Simulation summary

DFT (r2SCAN) gives trigonal PtSn₃S₈ (P3̄m1, #164) (carriers: electrons, per-atom: 0.05) a superconducting critical temperature T_c with 0.05 added electrons per atom in r2SCAN of 19.0 K, a superconducting critical temperature T_c at an electron doping of 0.05 per atom (anisotropic theory, r2SCAN) of 21.9 K, an EPC constant λ at an n-type doping level of 0.05 electrons/atom (r2SCAN) of 1.14 and an Allen-Dynes logarithmic average frequency ω_ln for n-type doping of 0.05 carriers per atom, calculated with r2SCAN of 18.5 meV.

DFT (r2SCAN) predicts that WMoS4 (P-6m2) (carriers: electrons, per-atom: 0.05) has a superconducting critical temperature T_c with 0.05 added electrons per atom in r2SCAN of 9.6 K, a superconducting critical temperature T_c at an electron doping of 0.05 per atom (anisotropic theory, r2SCAN) of 9.6 K, an EPC constant λ at an n-type doping level of 0.05 electrons/atom (r2SCAN) of 0.84 and an Allen-Dynes logarithmic average frequency ω_ln for n-type doping of 0.05 carriers per atom, calculated with r2SCAN of 16.1 meV.

DFT (r2SCAN) predicts that rhombohedral ScSbSe₃ (R3m, #160) (carriers: electrons, per-atom: 0.05) has a superconducting critical temperature T_c with 0.05 added electrons per atom in r2SCAN of 14.6 K, a superconducting critical temperature T_c at an electron doping of 0.05 per atom (anisotropic theory, r2SCAN) of 15.1 K, an EPC constant λ at an n-type doping level of 0.05 electrons/atom (r2SCAN) of 2.81 and an Allen-Dynes logarithmic average frequency ω_ln for n-type doping of 0.05 carriers per atom, calculated with r2SCAN of 5.2 meV.

DFT (r2SCAN) gives hexagonal BS (P6₃/mmc, #194) (carriers: electrons, per-atom: 0.05) a superconducting critical temperature T_c with 0.05 added electrons per atom in r2SCAN of 16.3 K, a superconducting critical temperature T_c at an electron doping of 0.05 per atom (anisotropic theory, r2SCAN) of 16.7 K, an EPC constant λ at an n-type doping level of 0.05 electrons/atom (r2SCAN) of 0.73 and an Allen-Dynes logarithmic average frequency ω_ln for n-type doping of 0.05 carriers per atom, calculated with r2SCAN of 39.0 meV.

DFT (r2SCAN) predicts that hexagonal InGaSe₂ (P6̄m2, #187) (carriers: electrons, per-atom: 0.05) has a superconducting critical temperature T_c with 0.05 added electrons per atom in r2SCAN of 4.4 K, a superconducting critical temperature T_c at an electron doping of 0.05 per atom (anisotropic theory, r2SCAN) of 4.4 K, an EPC constant λ at an n-type doping level of 0.05 electrons/atom (r2SCAN) of 0.91 and an Allen-Dynes logarithmic average frequency ω_ln for n-type doping of 0.05 carriers per atom, calculated with r2SCAN of 6.4 meV.

DFT (r2SCAN) gives tetragonal Nd₂Dy₂Bi₂O₈BrCl (P4mm, #99) (carriers: electrons, per-atom: 0.05) a superconducting critical temperature T_c with 0.05 added electrons per atom in r2SCAN of 2.0 K, a superconducting critical temperature T_c at an electron doping of 0.05 per atom (anisotropic theory, r2SCAN) of 2.0 K, an EPC constant λ at an n-type doping level of 0.05 electrons/atom (r2SCAN) of 0.51 and an Allen-Dynes logarithmic average frequency ω_ln for n-type doping of 0.05 carriers per atom, calculated with r2SCAN of 16.6 meV.

DFT (r2SCAN) predicts that trigonal BiInSi₂Te₆ (P312, #149) (carriers: electrons, per-atom: 0.05) has a superconducting critical temperature T_c with 0.05 added electrons per atom in r2SCAN of 0.2 K, a superconducting critical temperature T_c at an electron doping of 0.05 per atom (anisotropic theory, r2SCAN) of 0.2 K, an EPC constant λ at an n-type doping level of 0.05 electrons/atom (r2SCAN) of 0.35 and an Allen-Dynes logarithmic average frequency ω_ln for n-type doping of 0.05 carriers per atom, calculated with r2SCAN of 8.3 meV.

DFT (r2SCAN) predicts that monoclinic BiScS₃ (P2₁/m, #11) (carriers: electrons, per-atom: 0.05) has a superconducting critical temperature T_c with 0.05 added electrons per atom in r2SCAN of 11.9 K, a superconducting critical temperature T_c at an electron doping of 0.05 per atom (anisotropic theory, r2SCAN) of 14.1 K, an EPC constant λ at an n-type doping level of 0.05 electrons/atom (r2SCAN) of 1.19 and an Allen-Dynes logarithmic average frequency ω_ln for n-type doping of 0.05 carriers per atom, calculated with r2SCAN of 11.1 meV.

DFT (r2SCAN) gives β-As₂Te₃ (carriers: electrons, per-atom: 0.05) a superconducting critical temperature T_c with 0.05 added electrons per atom in r2SCAN of 7.1 K, a superconducting critical temperature T_c at an electron doping of 0.05 per atom (anisotropic theory, r2SCAN) of 7.2 K, an EPC constant λ at an n-type doping level of 0.05 electrons/atom (r2SCAN) of 0.98 and an Allen-Dynes logarithmic average frequency ω_ln for n-type doping of 0.05 carriers per atom, calculated with r2SCAN of 8.9 meV.

DFT (r2SCAN) gives SiAs (R3m) (carriers: electrons, per-atom: 0.05) a superconducting critical temperature T_c with 0.05 added electrons per atom in r2SCAN of 1.9 K, a superconducting critical temperature T_c at an electron doping of 0.05 per atom (anisotropic theory, r2SCAN) of 2.0 K, an EPC constant λ at an n-type doping level of 0.05 electrons/atom (r2SCAN) of 0.48 and an Allen-Dynes logarithmic average frequency ω_ln for n-type doping of 0.05 carriers per atom, calculated with r2SCAN of 20.0 meV.

DFT (r2SCAN) predicts that rhombohedral SnGeSe₂ (R3m, #160) (carriers: electrons, per-atom: 0.05) has a superconducting critical temperature T_c with 0.05 added electrons per atom in r2SCAN of 8.6 K, a superconducting critical temperature T_c at an electron doping of 0.05 per atom (anisotropic theory, r2SCAN) of 8.3 K, an EPC constant λ at an n-type doping level of 0.05 electrons/atom (r2SCAN) of 1.04 and an Allen-Dynes logarithmic average frequency ω_ln for n-type doping of 0.05 carriers per atom, calculated with r2SCAN of 9.8 meV.

DFT (r2SCAN) gives orthorhombic GaTeI (Pmn2₁, #31) (carriers: electrons, per-atom: 0.05) a superconducting critical temperature T_c with 0.05 added electrons per atom in r2SCAN of 13.7 K, a superconducting critical temperature T_c at an electron doping of 0.05 per atom (anisotropic theory, r2SCAN) of 13.5 K, an EPC constant λ at an n-type doping level of 0.05 electrons/atom (r2SCAN) of 3.06 and an Allen-Dynes logarithmic average frequency ω_ln for n-type doping of 0.05 carriers per atom, calculated with r2SCAN of 4.6 meV.

DFT (r2SCAN) gives orthorhombic Na₂TaNbO₄ (Pmma, #51) (carriers: electrons, per-atom: 0.05) a superconducting critical temperature T_c with 0.05 added electrons per atom in r2SCAN of 22.4 K, a superconducting critical temperature T_c at an electron doping of 0.05 per atom (anisotropic theory, r2SCAN) of 23.2 K, an EPC constant λ at an n-type doping level of 0.05 electrons/atom (r2SCAN) of 2.02 and an Allen-Dynes logarithmic average frequency ω_ln for n-type doping of 0.05 carriers per atom, calculated with r2SCAN of 9.7 meV.

DFT (r2SCAN) gives rhombohedral Mo₈BS₁₆Br₃ (R32, #155) (carriers: electrons, per-atom: 0.05) a superconducting critical temperature T_c with 0.05 added electrons per atom in r2SCAN of 22.2 K, a superconducting critical temperature T_c at an electron doping of 0.05 per atom (anisotropic theory, r2SCAN) of 21.8 K, an EPC constant λ at an n-type doping level of 0.05 electrons/atom (r2SCAN) of 2.04 and an Allen-Dynes logarithmic average frequency ω_ln for n-type doping of 0.05 carriers per atom, calculated with r2SCAN of 10.9 meV.

DFT (r2SCAN) gives tetragonal PrDyBiO₄Cl (P4mm, #99) (carriers: electrons, per-atom: 0.05) a superconducting critical temperature T_c with 0.05 added electrons per atom in r2SCAN of 2.5 K, a superconducting critical temperature T_c at an electron doping of 0.05 per atom (anisotropic theory, r2SCAN) of 2.5 K, an EPC constant λ at an n-type doping level of 0.05 electrons/atom (r2SCAN) of 0.54 and an Allen-Dynes logarithmic average frequency ω_ln for n-type doping of 0.05 carriers per atom, calculated with r2SCAN of 16.7 meV.